Simulation summary

According to r2SCAN meta-GGA, HgZn2S3 (R3, #146) has a length of lattice vector a of 6.789 Å and a unit-cell edge length c of 19.43 Å.